Computed values

PBE run on orthorhombic HfSn3O8 (space group Pmmm, orthorhombic), +1.5% shear strain between [100] and [001] finished: theoretical bandgap energy = 1.34 eV
PBE run on trigonal Ga2BAsSb2 (space group P3m1, trigonal) finished: theoretical bandgap energy = 0.00 eV